Calculated properties

With MACE-MPA-0 (machine-learned potential), we obtain for Sr<sub>2</sub>TiSnO<sub>6</sub> (P4/mbm) a ΔE vs. I4/m order of 5.109 meV per atom. With DFT (LDA), we obtain for Sr<sub>2</sub>HfZrO<sub>6</sub> (P4/mbm) a ΔE vs. I4/m order of -0.128 meV per atom.